Computed values

## TiTaCo6 (#225)
PET-OMat-S (machine-learned potential) results
average volume per atom: 11.8 Å3/atom

## TaNbInC (P-3m1)
PBEsol+DMFT results
largest persistent d-electron local moment in the paramagnet: 0.061 μB
instantaneous d-shell moment (maximum over sites): 1.701 μB
quasi-particle mass in units of the bare band mass: 1.039

## Pb4CdTe5 (#187)
DFT-r2SCAN results
E_f: -0.37 eV atom⁻¹

## BaAuAl (#62)
DFT-r2SCAN results
average volume per atom: 29.4 Å3/atom